Within CCSD(T)//PBE0-D3(BJ), the gas-phase reaction MgI → Mg + I (remark: not checked against measurements) is found to have a bond dissociation enthalpy at 298 K of 177.9 kJ/mol. Within CCSD(T)//ωB97X-D3(BJ), the gas-phase dissociation TaMeCl → TaMe + Cl (remark: not checked against measurements; a ground state's spin is unsure) is found to have a bond dissociation energy at 0 K of 4.72 eV. the second transition state in the aqueous cleavage of the Si-C bond of Si(OH)3-CH(SiH3)2 (a cluster model of SiC or SiCO) by water (3 further explicit waters, in pure water, associative path; at this point: Si-C breaks and 3 H transfers) was studied in B3LYP-D4/C-PCM, where its Si-C distance (bond to the leaving group) equals 2.845 Å and its magnitude of the imaginary frequency equals 138 cm-1. Within r²SCAN+rVV10, polar orthorhombic (Pca21) Hf0.5Zr0.5O2 with Ca on 3.12% of the cation sites, compensating vacancies on 1.56% of the O sites and uncompensated vacancies on 1.56% of the O sites (stress-free, one quasi-random Zr16Hf15CaO62 cell, uniform polarization reversal with the polar and spacer layers swapping roles) (remark: this method missed its lab check; real films switch at far lower fields) is found to have an intrinsic coercive field from the path's steepest slope (forward) of 9.4 MV/cm and an intrinsic coercive field from the path's steepest slope (backward) of 8.4 MV/cm. Within PBE0-D3(BJ)//ωB97X-D3(BJ), the gas-phase dissociative electron attachment e⁻ + BF3(OMe2) → BF2(OMe2) + F⁻ (remark: not checked against measurements) is found to have a thermochemical threshold energy at 0 K of 3.97 eV. Within r²SCAN+rVV10, the reaction Si-O + H2O → Si-OH + H-O of one molecule with one Si-O bond in organosilicate glass (SiCOH) with CH3/Si = 1/3 (Si$_{30}$C$_{10}$O$_{55}$H$_{30}$ model) (for one reaction site picked to give a low-energy product, where O joining 2 Si at 151° is displaced from Si bonded to 3 O and 1 C, breaking a 1.63 Å bond) (remark: barely checked against measurements; the glass is a bond-switching model; probably about 0.2 eV too low, to judge by coupled cluster on molecules) is found to have a transition-state energy (relative to the free gas and the empty glass) of 0.98 eV and an activation barrier (from the molecule's lowest state beside the bond) of 0.99 eV. Within rev-vdW-DF2, the reaction N(CH3)2* → CH3NCH2* + H* on Al-terminated θ-CuAl2(001) (remark: the barrier may be too low, as DFT didn't follow the whole path) is found to have a C-H distance in the transition state (breaking bond) of 1.99 Å, a magnitude of the transition state's imaginary frequency (rigid slab) of 158 cm-1, a net Bader charge on the adsorbate in the transition state of -0.91 e and a zero-point correction to the forward barrier of -0.14 eV. Within r²SCAN+rVV10, a single Si adatom on Cu(100) is found to have a distance to the nearest Cu atom (at its lowest site) of 2.28 Å, a height above the clean surface's outermost atom (at its lowest site) of 1.38 Å, a Bader charge (at its lowest site) of 0.25 e and a magnitude of its Hirshfeld spin moment (at its lowest site) of 0.00 μB.